DFT results

- Hf2TiN3 (I4/mmm), (001) facet, 13.5 Å film: PET-OMAD-S (machine-learned potential) surface energy 1.15 J/m2
- CoPtSi2 (Pmn21), Ga substituting for Pt, 1 in 8: PET-MAD-S 1.6 (machine-learned potential) substitution energy 2.46 eV